DFT results

amorphous Si3N4 with 4.3 NH2 and 4.3 NH per nm², bis(ethylcyclopentadienyl)ruthenium adsorbed on a full inhibitor layer of 1,2,4-triazole (bound by triazole + NH2* → C2H2N3* + NH3; 3.4 per nm²), 1.16 nm² cell, gas at 10 Pa by transition-state theory on ωB97M-V//r2SCAN+rVV10 (remark: not checked against measurements; one patch of a glass that a learned potential made; the slab has a lower form; with estimated vibrations) => lg θ_eq for molecular adsorption at 250 °C, with no reactions considered -5.5
amorphous SiO2 with 4.1 OH per nm², SiH2I2 adsorbed, 1.45 nm² cell, gas at 10 Pa by transition-state theory on HSE06-D3(BJ)//r2SCAN+rVV10 (remark: not checked against measurements; one patch of a glass that a learned potential made; the slab has a lower form) => lg θ_eq for molecular adsorption at 250 °C, with no reactions considered -4.4
TiN (100), bare, HfI4 adsorbed, surface cell area 1.16 nm², p = 10 Pa by transition-state theory on optB88-vdW//r2SCAN+rVV10 (remark: not checked against measurements) => lg θ_eq for molecular adsorption at 250 °C, with no reactions considered 0.0
amorphous HfO2 surface with an OH density of 6.7 nm⁻², H2O adsorbed on a full inhibitor layer of methoxytrimethylsilane (bound by SiMe3(OMe) + H* → SiC3H9* + CH4O; 2.5 per nm²), surface cell area 1.19 nm², p = 10 Pa by transition-state theory on r2SCAN+rVV10 (remark: this method missed its lab check on layers' densities and losses; one patch of a glass that a learned potential made) => lg θ_eq for molecular adsorption at 250 °C, with no reactions considered -3.0
OH-covered Cu2O(100) (5.6 bridging OH per nm²), a model for native Cu oxide, MoOCl4 adsorbed, surface cell area 1.43 nm², p = 10 Pa by transition-state theory on HSE06-D3(BJ)//r2SCAN+rVV10 (remark: not checked against measurements; an electron probably moves on adsorption; its electronic state is in doubt) => lg θ_eq for molecular adsorption at 250 °C, with no reactions considered 0.0
clean W(110), HfCl4 adsorbed on a full inhibitor layer of butanethiol (bound by BuSH → C4H9* + S* + ½ H2; 2.7 per nm²), less one molecule per cell,, surface cell area 1.48 nm², p = 10 Pa by transition-state theory on optB88-vdW//r2SCAN+rVV10 (remark: not checked against measurements; with estimated vibrations) => lg θ_eq for molecular adsorption at 250 °C, with no reactions considered 0.0
clean Ru(0001), RuO4 adsorbed on a full inhibitor layer of C6H6 (bound by C6H6 → C6H6*; 2.5 per nm²), less one molecule per cell,, surface cell area 1.57 nm², p = 10 Pa by transition-state theory on r2SCAN+rVV10 (remark: not checked against measurements; with estimated vibrations) => lg θ_eq for molecular adsorption at 250 °C, with no reactions considered 0.0
amorphous Al2O3 with 7.2 OH per nm², MoO2Cl2 adsorbed on a full inhibitor layer of hexafluoroacetylacetone (enol) (bound by Hhfac + OH* → C5HO2F6* + H2O; 2.7 per nm²), 1.11 nm² cell, gas at 10 Pa by transition-state theory on HSE06-D3(BJ)//r2SCAN+rVV10 (remark: not checked against measurements; one patch of a glass that a learned potential made; the slab has a lower form; with estimated vibrations) => lg θ_eq for molecular adsorption at 400 °C, with no reactions considered -10.0
clean Mo(110), bis(tert-butylimido)bis(dimethylamido)molybdenum adsorbed on a full inhibitor layer of 3-hexyne (bound by hexyne → C6H9* + ½ H2; 3.3 per nm²), surface cell area 1.54 nm², p = 10 Pa by transition-state theory on rev-vdW-DF2//r2SCAN+rVV10 (remark: not checked against measurements; its electronic state is in doubt; with estimated vibrations) => lg θ_eq for molecular adsorption at 250 °C, with no reactions considered -10.4
amorphous TiO2 surface with an OH density of 4.1 nm⁻², bis(ethylcyclopentadienyl)ruthenium adsorbed on a full inhibitor layer of acetylacetone (enol) (bound by Hacac + OH* → C5H7O2* + H2O; 2.0 per nm²), surface cell area 1.46 nm², p = 10 Pa by transition-state theory on r2SCAN+rVV10 (remark: not checked against measurements; one patch of a glass that a learned potential made; with estimated vibrations) => lg θ_eq for molecular adsorption at 250 °C, with no reactions considered -4.4